DFT results

Crystal, Case, Theory, Remark, C-Si Mayer bond order (additional bond between the two reactants), Total Hirshfeld charge on the first reactant's atoms [e]
transition state of the gas-phase reaction Hf(CH3O)(MeCp)2(CH3) + cyclo[NHSiH2NHSiH2] → Hf(NHSiH2NHSiH2(cyclo[C(CH3)CHCHCHCH]))(CH3O)(MeCp)(CH3), singlet path; second reactant: a molecular model of a silazane ring of two Si; surface modeled: silicon nitride, ωB97X-D3(BJ), "another of the model's groups binds in the highest saddle, which may lie too low", 0.21, 0.07